{"formula": "face-centered cubic Au", "case": "substitutional Ca, dopant: Ca, 6.25%", "xc": "DFT (LDA)", "density of electronic states g(E) within roughly 0.4 eV on either side of the Fermi level [states/eV per atom]": 0.295}
{"formula": "orthorhombic Au4AgCu2", "sg": "No. 55", "case": "neutral Au on the Ag site, 28-atom supercell, elemental reference states", "xc": "DFT-PBEsol", "formation enthalpy [eV]": -0.04}
{"formula": "tetragonal CoPtNiAl3", "sg": "No. 123", "case": "Au-on-Pt substitution, site fraction 1/8", "xc": "r²SCAN+rVV10", "remark": "doubtful: the cells may differ in a second way, such as a distortion that only some of them made, so their differences needn't come from the stated change", "density of electronic states g(E) within roughly 0.4 eV on either side of the Fermi level [states/eV per atom]": 0.394}
{"formula": "tetragonal KCuH2", "sg": "No. 122", "case": "neutral Cu vacancy, 32-atom supercell, elemental reference states", "xc": "AM05", "remark": "doubtful: it includes the strain energy of another functional's geometry", "formation enthalpy [eV]": 1.11}
{"formula": "monoclinic PdTeO3", "sg": "No. 11", "case": "2D sheet, 2 ML", "xc": "DFT-HSE06", "me* [m_e]": 1.22}
{"formula": "monoclinic Sc3GeTe2", "sg": "No. 15", "case": "Ni-on-Ge substitution, site fraction 1/6", "xc": "DFT-HSE06", "remark": "doubtful: it includes the strain energy of another functional's geometry", "substitution energy [eV]": 2.01}
{"formula": "rock-salt GaN", "sg": "No. 225", "case": "Sc-on-Ga substitution, site fraction 1/16", "xc": "r²SCAN0", "calculated largest energy gap near the Fermi level [eV]": 3.053, "calculated E_gap (HOMO-LUMO) [eV]": 3.053, "observed": "undoped GaN (hexagonal, P63mc): band gap 3.4 eV"}
{"formula": "Ta3V2C5", "case": "slab model of the (100) surface, ~9 Å thick ({211} of the parent cubic lattice), outermost Ta replaced by Hf", "xc": "DFT-HSE06", "electron work function [eV]": 3.57}